Simulation summary

Within r²SCAN, monoclinic KS2Se2SiY [#4] (remark: doubtful) is found to have an electron effective mass of 1.32 m_0.
Within HSE06, tetragonal Cs3H8Pd2Rb [#81] is found to have an electron effective mass of 1.08 m_0.
triclinic GeSe2SnTe2 [#1] was studied in PBEsol, where its electron effective mass equals 0.29 m_0.
orthorhombic Al2In2PSb3 [#35] was studied in rSCAN, where its electron effective mass equals 0.17 m_0.
Within HISS, a 2D sheet of orthorhombic AgHS [#39] (4 ML) is found to have an electron effective mass of 0.57 m_0.
orthorhombic BaBrHSe [#36] was studied in PBEsol+D3(BJ) (remark: doubtful), where its electron effective mass equals 0.48 m_0.
Within BEEF-vdW, tetragonal CrTe4V4 [#87] (remark: doubtful: the gap is so narrow that the bands may be inverted) is found to have an electron effective mass of 0.98 m_0.
Within HISS, a 2D sheet of orthorhombic InSbTe3 [#62] (1 monolayer) is found to have an electron effective mass of 0.63 m_0.
Within mBEEF, trigonal BaNb4O15Pb2Sr2 [#156] (remark: doubtful) is found to have an electron effective mass of 0.91 m_0.
triclinic Cd4Mg2Se5Te [#1] was studied in PBEsol, where its electron effective mass equals 0.11 m_0.
Within WC, orthorhombic AsMgP [#33] is found to have an electron effective mass of 0.48 m_0.
Within optB88-vdW, triclinic Ag3AuHg2O8 [#2] is found to have an electron effective mass of 1.73 m_0.